At the RPBE//rev-vdW-DF2 level, monoclinic iridium tribromide (space group #12) (remark: not checked against measurements; has imaginary modes) shows a harmonic formation enthalpy at 298 K relative to solid Ir and gaseous Br2 at 1 bar of -0.233 eV per atom.
At the RPBE//rev-vdW-DF2 level, monoclinic Ir4Si5 (space group #11) shows a ΔfH at T = 298 K within the harmonic approximation of -0.650 eV per atom.
According to RPBE//rev-vdW-DF2, HfB12 (space group Fm-3m) (remark: not checked against measurements) has a ΔfH at T = 298 K within the harmonic approximation of -0.187 eV per atom.
According to RPBE//rev-vdW-DF2, AlB2-type niobium diboride (remark: not checked against measurements) has a ΔfH at T = 298 K within the harmonic approximation of -0.727 eV per atom.
According to r2SCAN+rVV10//rev-vdW-DF2, Hf2Al (space group I4/mcm) has a ΔfH at T = 298 K within the harmonic approximation of -0.307 eV per atom.
According to r2SCAN+rVV10//rev-vdW-DF2, skutterudite rhodium triphosphide (remark: not checked against measurements) has a harmonic formation enthalpy at 298 K relative to solid Rh and black P of -0.665 eV per atom.
According to RPBE//rev-vdW-DF2, cubic HfZn22 (space group #227) (remark: not checked against measurements) has a ΔfH at T = 298 K within the harmonic approximation of -0.038 eV per atom.
At the rev-vdW-DF2 level, orthorhombic cobalt monoboride (space group #62) (remark: not checked against measurements) shows a ΔfH at T = 298 K within the harmonic approximation of -0.411 eV per atom.
At the optB88-vdW//rev-vdW-DF2 level, alpha-titanium(III) bromide (remark: not checked against measurements; has imaginary modes; open d shells are described poorly without a U) shows a harmonic formation enthalpy at 298 K relative to solid Ti and gaseous Br2 at 1 bar of -1.542 eV per atom.
According to r2SCAN+rVV10//rev-vdW-DF2, MoAl5 (space group P6322) has a ΔfH at T = 298 K within the harmonic approximation of -0.261 eV per atom.
According to optB88-vdW//rev-vdW-DF2, Cu15Si4 (space group I-43d) has a ΔfH at T = 298 K within the harmonic approximation of -0.013 eV per atom.
At the r2SCAN+rVV10//rev-vdW-DF2 level, tetragonal niobium(IV) oxide (space group #88) (remark: not checked against measurements) shows a harmonic formation enthalpy at 298 K relative to solid Nb and gaseous O2 at 1 bar of -2.831 eV per atom.
At the rev-vdW-DF2 level, boron carbide (B13C2) (remark: not checked against measurements) shows a ΔfH at T = 298 K within the harmonic approximation of -0.091 eV per atom.
At the rev-vdW-DF2 level, η2-CuAl shows a ΔfH at T = 298 K within the harmonic approximation of -0.220 eV per atom.
According to rev-vdW-DF2, β-molybdenum diboride (remark: not checked against measurements) has a ΔfH at T = 298 K within the harmonic approximation of -0.453 eV per atom.
At the optB88-vdW//rev-vdW-DF2 level, MnP-type IrSi (space group Pnma) (remark: has imaginary modes) shows a ΔfH at T = 298 K within the harmonic approximation of -0.603 eV per atom.
At the RPBE//rev-vdW-DF2 level, monoclinic Zr7P4 (space group #12) (remark: not checked against measurements) shows a harmonic formation enthalpy at 298 K relative to solid Zr and black P of -1.177 eV per atom.
At the r2SCAN+rVV10//rev-vdW-DF2 level, ZrI4 (space group C2/c) (remark: not checked against measurements; has imaginary modes) shows a harmonic formation enthalpy at 298 K relative to solid Zr and gaseous I2 at 1 bar of -1.370 eV per atom.
According to rev-vdW-DF2, monoclinic Mo3Al8 (space group #12) has a ΔfH at T = 298 K within the harmonic approximation of -0.314 eV per atom.